Simulation summary

When Sc3C2 [P-3m1] is calculated with r²SCAN+D4, the formation energy is -0.61 eV per atom.
We ran DFT-r2SCAN on the Ag$_{5}$InSn (31-1) surface [C2/c] and found that its surface energy is 0.72 J/m².
We ran r²SCAN's bands fitted to HSE06's (with spin-orbit coupling) on TlSe-type TlInS2 [I4/mcm] (temperature: 600, bands: hse06, carriers: electrons, doping: 19) and found that its band gap of the bands used, in HSE06 with spin-orbit coupling is 1.28 eV.
We ran DFT-r2SCAN on V$_{4}$P$_{7}$ [P-42m] and found that its formation energy is -0.62 eV per atom.
We ran DFT-r2SCAN on ordered BaHf$_{0.375}$Zr$_{0.625}$O$_{3}$ [R-3m] and found that its electronic permittivity is 4.43, its lowest optical vibration at Γ is 35 cm⁻¹, its highest vibration at Γ, with the longitudinal shift is 806 cm⁻¹, its mean frequency of the polar vibrations is 136 cm⁻¹ and its least principal static permittivity is 46.6.
We ran G0W0 from r²SCAN on TlIn$_{2}$S$_{4}$ [Fd-3m] and found that its narrowing of the bands at the Fermi level by G0W0 from r2SCAN is -9 %, its occupied bandwidth by G0W0 from r2SCAN is 7.83 eV and its quasiparticle weight Z at the Fermi level by G0W0 from r2SCAN is 0.64.
When GaVO4 [P3121] is calculated with DFT-r2SCAN, the formation energy is -2.31 eV per atom.
We ran PBEsol, with HSE06's band energies on YAg$_{3}$Te$_{3}$ [R-3] (remark: not converged) and found that its momentum relaxation time of electrons is 35 fs, its electron mobility from full matrix elements, along the best axis is 310 cm²/(V s), its size of the Seebeck coefficient with 10¹⁸ electrons per cm³, by that model is 320 μV/K, its electrons' density-of-states mass on HSE06's bands is 0.31 mₑ, its electron mobility in the basal plane, where the crystal is tetragonal, trigonal or hexagonal is 140 cm²/(V s) and its weighted electron mobility, the mobility times the density-of-states mass to the power 3/2 is 34 cm²/(V s).
We ran r²SCAN+rVV10 on the Ta$_{2}$W$_{3}$Si$_{10}$ (107) surface [I4/mmm] and found that its surface energy is 2.60 J/m².
We ran r²SCAN+rVV10 with independent particles and HSE06's gap on In2PTe [P-3m1] and found that its spread of the onset of absorption between polarisations is 0.54 eV, its electronic permittivity by independent particles is 9.44, its limiting solar efficiency of a film 500 nm thick is 26.1 % and its absorption coefficient at 589 nm is 6.17 per μm.
We ran r²SCANh on LuAu$_{2}$ScSe$_{4}$ [P2$_{1}$/c] and found that its formation energy is -1.27 eV per atom.
When Sc$_{4}$MgHfOs$_{4}$ [P4/m] is calculated with Meep, on r²SCAN, the wire grid's extinction ratio at 365 nm is 41.7 dB and the wire grid's transmittance at 365 nm is 62 %.